First-principles data

Crystal  Symmetry  Method  Remark  ΔH<sub>f</sub> [eV atom⁻¹]
MgSnCSe  R3m, no. 160  DFT-PBEsol  -  0.4
HfCrTiN<sub>3</sub>  P3m1, no. 156  DFT-PBE  not the ground state; doubtful: it includes the strain energy of another functional's geometry  -1.5
Mo2SSeTe2  P3m1  r2SCAN+rVV10  -  -0.5
TlSe-type InGaSe2  I4/mcm  r2SCAN+rVV10  doubtful: it includes the strain energy of another functional's geometry  -0.6